Simulation summary

formula & space group & method & V/N [Å³ per atom] \\
\hline
AgAl₇ & Cmmm & SG4 & 16 \\
YTi3Al8 & R3m & HSE06 & 17 \\